4H-silicon carbide, point defect Rh_Si, 4H polytype, charge -1, spin 1, on the hexagonal site of Si, about Cs symmetry, nucleus: Rh with 4 C at 2.01 to 2.08 Å, part of the defect and with the most spin by r2SCAN on HSE06 geometries (remark: transition-metal guests' couplings missed their lab check; the ground state is unsure; the orbital term is left out, and may be large) → isotropic ¹⁰³Rh hyperfine coupling a 22.9 MHz, anisotropic ¹⁰³Rh hyperfine constant b (A∥ = a + 2b) 8.89 MHz
beta-silicon nitride (P6_3/m, hexagonal), point defect Rh_Si, charge -1, spin 1, about C1 symmetry, nucleus: Rh with 4 N at 1.91 to 2.05 Å, part of the defect and with the most spin by PBEsol on HSE06 geometries (remark: transition-metal guests' couplings missed their lab check; the orbital term is left out, and may be large) → isotropic ¹⁰³Rh hyperfine coupling a 20.0 MHz, anisotropic ¹⁰³Rh hyperfine constant b (A∥ = a + 2b) 15.7 MHz